Calculated properties

compound & symmetry & case & lab value & theory & result \\
\hline
Si4CGe3 & Pmm2 & - & - & DFT (r2SCAN) & a 3.694 Å; unit cell dimension b 7.454 Å; c-axis lattice parameter 5.236 Å; density 3.942 g/cm³; average nearest-neighbor distance 2.157 Å; mean separation ⟨d⟩ between germanium and its 4 closest neighbors 2.369 Å \\
1T-palladium diselenide & - & - & PdSe2 (distorted pyrite-type orthorhombic, Pbca): density = 6.77 g/cm³ & DFT (r2SCAN) & a 3.758 Å; c-axis lattice parameter 5.030 Å; density 7.134 g/cm³; average nearest-neighbor distance 2.527 Å; separation of the closest pair of atoms 2.527 Å \\
CsRbPdSe2 & Imm2 & - & - & hybrid DFT (HSE06) & a 3.834 Å; unit cell dimension b 7.818 Å; c-axis lattice parameter 10.49 Å; density 5.100 g/cm³; average nearest-neighbor distance 2.936 Å; separation of the closest pair of atoms 2.501 Å \\
Ti3Ru3Ni2Al2 & Amm2 & - & - & DFT (r2SCAN) & a 3.103 Å; unit cell dimension b 4.161 Å; c-axis lattice parameter 20.91 Å; density 7.606 g/cm³; average nearest-neighbor distance 2.572 Å; separation of the closest pair of atoms 2.525 Å \\
HfNb2N3 & P-6m2 & - & - & DFT (r2SCAN) & a 3.016 Å; c-axis lattice parameter 16.68 Å \\
chalcopyrite cadmium germanium arsenide & I-42d & rhenium substituting for germanium, 1 of 8 replaced & - & DFT (r2SCAN) & a 5.982 Å; c-axis lattice parameter 11.31 Å; average distance from the dopant site to its 4 nearest neighbors 2.374 Å; relative change in volume per atom -0.032 % \\
Sr2MgS3 & P-3m1 & - & - & DFT (r2SCAN) & a 4.078 Å; c-axis lattice parameter 10.01 Å \\
La2HfZrO7 & Imma & - & - & DFT (r2SCAN) & a 7.630 Å; unit cell dimension b 7.636 Å; c-axis lattice parameter 10.79 Å \\
Pt4Au & I4/m & - & - & DFT (r2SCAN) & a 6.345 Å; c-axis lattice parameter 3.902 Å; density 20.67 g/cm³; average nearest-neighbor distance 2.785 Å; separation of the closest pair of atoms 2.780 Å \\
AgCu5 & Cmmm & palladium substituting for copper (site 2 of 3), 1 of 30 replaced & - & DFT (r2SCAN) & a 3.672 Å; unit cell dimension b 11.01 Å; c-axis lattice parameter 3.725 Å; average distance from the dopant site to its 12 nearest neighbors 2.633 Å; relative change in volume per atom 0.907 % \\
PtAgCu2 & P4/mmm & lithium substituting for silver, 1 of 8 replaced & - & DFT (r2SCAN) & a 2.806 Å; c-axis lattice parameter 6.991 Å; average distance from the dopant site to its 12 nearest neighbors 2.698 Å; relative change in volume per atom -0.729 % \\
MgCrO4 (magnesium chromate) & C2/m & - & - & hybrid DFT (HSE06) & a 9.925 Å; unit cell dimension b 9.144 Å; c-axis lattice parameter 6.739 Å \\